{"compound": "Ca4Rh3", "space_group": "I-43d", "system": "(100) surface", "method": "r2SCAN", "remark": "perhaps lowered by a distortion", "surface energy σ [J/m²]": 0.36}
{"compound": "Cd3Te2S (10-10)", "space_group": "P3m1", "method": "r2SCAN+rVV10", "surface energy σ [J/m²]": 0.48}